DFT results

Q: What does r2SCAN+rVV10 give for Ga2Cl6 on α-cristobalite SiO2(101) with 4.9 single silanols per nm² (not dissociated, surface concentration 0.61E14 cm-2) (remark: this method missed its lab check; partly dissociated, with a bond stretched by over 18%)?
A: The adsorption energy (negative if bound) is -1.14 eV.

Task: estimate the RPBE-D3//r2SCAN+rVV10 result for phenol adsorbed on Si(100)-(2×1), with one OH and one H on each dimer, and every OH on the same side of the row (not dissociated, surface concentration 0.85E14 cm-2) (remark: not checked against measurements).
Answer: adsorption energy (negative if bound) -0.75 eV